First-principles data

DFT (r2SCAN) predicts that monoclinic CaRh<sub>3</sub>P<sub>2</sub> [C2/m, No. 12] has an electronic density of states at the Fermi level N(E<sub>F</sub>) of 0.34 per eV per atom.
DFT (r2SCAN) predicts that trigonal Y<sub>3</sub>ScAl<sub>8</sub> [P3m1, No. 156] has an electronic density of states at the Fermi level N(E<sub>F</sub>) of 0.57 per eV per atom.
DFT (r2SCAN) gives cubic Rh<sub>2</sub>HfAl [Fm-3m, No. 225] an electronic density of states at the Fermi level N(E<sub>F</sub>) of 0.71 per eV per atom.
DFT (r2SCAN) predicts that orthorhombic Sc<sub>2</sub>SnP [Cmcm, No. 63] has an electronic density of states at the Fermi level N(E<sub>F</sub>) of 0.38 per eV per atom.